First-principles data

Calculations on BaSm₂O₄ [Pnma] with r²SCAN+rVV10 yield a ΔE_f of -3.54 eV atom⁻¹.